First-principles data

| Formula | Symmetry | System | Theory | Remark | Substitution energy [eV] |
|---|---|---|---|---|---|
| B6PAs3Sb2 | P3m1, trigonal | Bi substituting for As (site 1 of 3), 1 of 12 replaced | GGA-PBEsol | - | 2.1 |
| Zn5S2Te3 | I-4m2 | Hg substituting for Zn (next to 4 S), 1 in 15 | GGA-PBEsol | - | 1.0 |
| RhCo8S8 | I4/mmm, tetragonal | Zn substituting for Co, 1 of 16 replaced | optB88-vdW | doubtful: it includes the strain energy of another functional's geometry | 1.1 |
| MnNiN2 | I-42d, tetragonal | Fe substituting for Ni, 1 of 8 replaced | DFT-LDA | doubtful: it includes the strain energy of another functional's geometry | -0.8 |
| LiNbO3-type MgTiO3 | R3c | Sb substituting for Ti, 1 in 8 | GGA-PBEsol | - | 6.0 |
| 2H-YCuO2 | P63/mmc | Na substituting for Cu, 1 in 8 | GGA-PBEsol | - | -1.2 |
| LaRuSi2 | P2_1/m, monoclinic | Pd substituting for Ru, 1 of 8 replaced | GGA-PBEsol | - | -0.1 |
| Hf2PdNi3Al2 | P-4m2, tetragonal | Fe substituting for Ni (site 2 of 3), 1 of 12 replaced | PET-OMat-S (machine-learned potential) | - | 0.5 |
| Zr2GaSb3 | P-4m2, tetragonal | Zn substituting for Ga, 1 of 4 replaced | r2SCAN+SOC | - | 0.4 |
| Ti2MoSb | P4/mmm, tetragonal | Zr substituting for Ti, 1 of 16 replaced | r2SCAN+D3(BJ)-ATM+SOC | - | 0.2 |
| Mn2B | I4/mcm | P substituting for B, 1 in 8 | GGA-PBEsol | - | 0.6 |
| InGa4Al3Se8 | P3m1, trigonal | Ge substituting for Al (site 1 of 3), 1 of 12 replaced | r2SCAN+D3(BJ) | - | 2.2 |
| YbMnSb2 | P4/nmm, tetragonal | Mo substituting for Mn, 1 of 8 replaced | r2SCAN meta-GGA | doubtful | 1.2 |
| SrTa4O11 | P6322 | Ag substituting for Ta (site 1 of 2), 1 in 8 | r2SCAN+D3(BJ) | - | 13.8 |
| BaAgSbSe3 | P2_1/m, monoclinic | Mg substituting for Sb, 1 of 4 replaced | DFT-LDA | doubtful: it includes the strain energy of another functional's geometry | -1.7 |
| KNbO3 | Fd-3m, cubic | Cs substituting for K, 1 of 8 replaced | BEEF-vdW | doubtful: it includes the strain energy of another functional's geometry | 0.5 |
| BaSr2Ca3 | P4/mmm, tetragonal | Y substituting for Sr, 1 of 8 replaced | HSE06 hybrid DFT | doubtful: it includes the strain energy of another functional's geometry | 0.6 |
| cubic Laves phase ZrCo2 | - | La substituting for Zr, 1 of 8 replaced | r2SCAN meta-GGA | - | 1.5 |
| NiF2 | Cmmm | Al substituting for Ni, 1 in 8 | r2SCAN meta-GGA | - | -3.5 |
| KSr2InBr6 | R3, rhombohedral | Te substituting for Br (site 1 of 2), 1 of 18 replaced | GGA-PBEsol | - | 2.5 |
| BaGe2 | Pnma | Sr substituting for Ba (9-fold site), 1 in 16 | r2SCAN+D3(BJ) | - | 0.2 |
| Mo3VS4Se4 | Imm2, orthorhombic | Fe substituting for Mo (next to 4 S and 2 Se), 1 of 6 replaced | r2SCAN+rVV10 | - | 1.8 |
| Sr3Mg2 | P4/mbm, tetragonal | Ba substituting for Sr (4-fold site), 1 of 18 replaced | HSE06 hybrid DFT | - | 0.0 |
| Mo2S2SeTe | P-6m2, hexagonal | I substituting for Se, 1 of 6 replaced | PET-OMat-S+D3(BJ) (machine-learned potential) | - | 1.1 |